Simulation summary

Ba2Ag2TeSeF2 in P4mm by DFT (r2SCAN) (remark: signs depend on the cell's orientation) → piezoelectric stress coefficient e15 0.02 C/m², piezoelectric stress coefficient e31 -0.06 C/m², piezoelectric stress coefficient e33 0.00 C/m²